Computed values

According to DFT (r2SCAN), orthorhombic Hf₂NiPt in Amm2 has a Hf–Ni nearest-neighbor distance of 2.66 Å and a Hf–Pt nearest-neighbor distance of 2.73 Å.

According to DFT (r2SCAN), orthorhombic FePd₂Rh in Pmmn has a product of resistivity and electron mean free path along the least favourable axis of 13.7 ×10⁻¹⁶ Ω m² and a degree of spin polarization of the current of 56 %.

According to DFT (r2SCAN), Cu4Au3Al2 in P-1 has a plasma frequency of 6.93 eV, a √⟨v_F²⟩ of 9.61 ×10⁵ m/s, a resistivity–mean free path product (ρλ) of 10.3 ×10⁻¹⁶ Ω m², a minimum plasma frequency of 6.27 eV, a plasma frequency along the direction where it is highest of 7.46 eV and a product of resistivity and electron mean free path along the most favourable axis of 9.03 ×10⁻¹⁶ Ω m².

According to DFT (r2SCAN), GdGa2 in P6/mmm has a gadolinium electric field gradient (Vzz) of 3.33 ×10²¹ V/m², an electric field gradient asymmetry η at the gadolinium nucleus of 0.16, an absolute value of eQV_zz/h at the gadolinium nucleus of 102 MHz, a highest NQR transition frequency for Gd of 51.4 MHz, a gallium electric field gradient (Vzz) of 0.60 ×10²¹ V/m² and an electric field gradient asymmetry η at the gallium nucleus of 0.17.

At the DFT (r2SCAN) level, Ni2Cu2Ga in C2/m shows a R at λ = 450 nm of 52 %, a R at λ = 550 nm of 54 %, a R at λ = 633 nm of 61 % and a R at λ = 650 nm of 61 %.

At the DFT (r2SCAN) level, tetragonal Ag₃Zn in P4/mmm shows a CIELAB lightness of 97, a color coordinate a* of -6, a CIELAB yellow-blue coordinate b* of 14 and a chroma C* of 15.

According to r2SCAN+rVV10, tetragonal BaF₄Ge in P4/nmm has a first-order pressure coefficient of the electronic gap of -58.3 meV/GPa, a theoretical volume deformation potential of the band gap aV of 2.19 eV, a theoretical hydrostatic deformation potential of the lowest direct gap (dE/d ln V) of 2.19 eV and a bulk modulus of elasticity of 37.5 GPa.

At the r2SCAN+rVV10 level, triclinic C₃₂H₁₆CuF₁₂N₈Sb₂ in P1̄ shows a magnetisation μ0M of 0.013 T and a spin polarization at EF of 34 %.